Calculated properties

Calculations on orthorhombic GaRhS (space group Pmn2$_{1}$) with HSE06 hybrid DFT yield a theoretical direct band gap of 1.091 eV.
Calculations on cubic Pd (space group Fm$\bar{3}$m) (-0.8% strain applied along the [111] axis) with DFT (PBEsol) yield an in-plane ρλ product of 4.153 10⁻¹⁶ Ω m², a c-axis resistivity–mean free path product of 3.721 10⁻¹⁶ Ω m², a total energy per atom referenced to zero strain of 0.547 meV/atom and a uniaxial stress (tension positive) of -1.633 GPa.